DFT results

hexagonal ZrZnSi [P-62m] by r²SCAN => DOS within ~0.2 eV of EF 0.274 states/eV per atom
orthorhombic WVGe2 [Pmm2] by TPSS => DOS within ~0.2 eV of EF 0.738 states/eV per atom, average Fermi velocity 3.865 10⁵ m/s
vacancy-ordered double perovskite cesium hexachlorotungstate(IV) by r²SCAN => DOS within ~0.2 eV of EF 1.402 states/eV per atom, polycrystalline shear modulus in the Voigt-Reuss-Hill approximation 6.37 GPa, polycrystalline Young's modulus (Hill) 16.42 GPa, C11 19.04 GPa, C12 9.87 GPa, C44 7.95 GPa
rhombohedral TaHfCN [R3m] by LAK => DOS within ~0.2 eV of EF 0.290 states/eV per atom, average Fermi velocity 7.701 10⁵ m/s
L12 MgAg3 by WC => DOS within ~0.2 eV of EF 0.292 states/eV per atom, average Fermi velocity 11.97 10⁵ m/s
tetragonal Fe3Ni5Zn2 [P4/mmm], -1.5% (001) biaxial strain by GGA-PBE => DOS within ~0.2 eV of EF 0.596 states/eV per atom, spin polarization around the Fermi energy -35.34 %, largest local spin magnetic moment μ_spin 2.657 Bohr magnetons, strain-induced change in total energy 3.582 meV/atom, direction-averaged in-plane stress σip (positive for tension) -3.181 GPa
monoclinic AuCu3Sn4 [C2/m], -2.25% biaxial (001) strain at constant perpendicular cell length by GGA-PBE => DOS within ~0.2 eV of EF 0.298 states/eV per atom, strain-induced change in total energy 12.07 meV/atom, direction-averaged in-plane stress σip (positive for tension) -4.391 GPa
trigonal SnSi2Ge3 [P3m1], under uniaxial strain of +2% in the [0001] direction, other dimensions fixed by optB88-vdW => DOS within ~0.2 eV of EF 0.045 states/eV per atom
tetragonal ordered Nb0.4Ta0.6 [I4/mmm] by LAK => DOS within ~0.2 eV of EF 1.308 states/eV per atom
hexagonal Zr2PbO3 [P-6m2], P = 9 GPa by r²SCAN => DOS within ~0.2 eV of EF 0.466 states/eV per atom
hafnium tin carbide MAX phase by GGA-PBE => DOS within ~0.2 eV of EF 0.375 states/eV per atom
monoclinic ordered Sn0.4Ge0.6 [Cm], +0.75% (001) biaxial strain by LDA => DOS within ~0.2 eV of EF 0.064 states/eV per atom
tetragonal BaSrRuO4 [I4mm], -4.5% (001) biaxial strain by GGA-PBE => DOS within ~0.2 eV of EF 0.380 states/eV per atom, strain-induced change in total energy 59.73 meV/atom, direction-averaged in-plane stress σip (positive for tension) -16.91 GPa
hexagonal ZrMoN2 [P-6m2], [1-100]–[11-20] shear strain: +3% by GGA-PBEsol => DOS within ~0.2 eV of EF 0.529 states/eV per atom, strain-induced change in total energy 4.410 meV/atom, shear stress 4.386 GPa
L12 Ni3Pd [Pm-3m] by WC (remark: doubtful) => DOS within ~0.2 eV of EF 1.593 states/eV per atom, average Fermi velocity 2.390 10⁵ m/s
ScN [Fm-3m], on the lattice of TiN by PBEsol+SOC => DOS within ~0.2 eV of EF 0.047 states/eV per atom
NaLiNb2Se6 [R32] by AM05 (remark: doubtful) => DOS within ~0.2 eV of EF 0.213 states/eV per atom
Ti3Pt [Pm-3n] by GGA-PBEsol => DOS within ~0.2 eV of EF 1.243 states/eV per atom
CsCl-type RuZr by GGA-PBEsol => DOS within ~0.2 eV of EF 0.298 states/eV per atom, average Fermi velocity 6.332 10⁵ m/s
MgAg2In [Fm-3m], on the lattice of LiAg2In by SCAN => DOS within ~0.2 eV of EF 0.185 states/eV per atom, average Fermi velocity 15.06 10⁵ m/s
rhombohedral BaZrPI [R3m], -2.4% (10-10) biaxial strain by GGA-PBE (remark: doubtful) => DOS within ~0.2 eV of EF 0.322 states/eV per atom
tetragonal V2MnCo [P4/mmm] by r²SCAN (remark: doubtful) => DOS within ~0.2 eV of EF 0.557 states/eV per atom, average Fermi velocity 3.048 10⁵ m/s, spin polarization around the Fermi energy 55.97 %, largest local spin magnetic moment μ_spin 1.378 Bohr magnetons
tetragonal Mn6PtNiN2 [P4/mmm], +2.4% biaxial (001) strain at constant perpendicular cell length by r2SCAN+rVV10 => DOS within ~0.2 eV of EF 1.274 states/eV per atom, strain-induced change in total energy 26.11 meV/atom, direction-averaged in-plane stress σip (positive for tension) 16.36 GPa
alpha-tantalum hemicarbide [P-3m1], -1.5% (0001) biaxial strain by GGA-PBEsol (remark: doubtful: the k-mesh, or the interpolation on it, may be too coarse) => DOS within ~0.2 eV of EF 0.224 states/eV per atom, average Fermi velocity 3.960 10⁵ m/s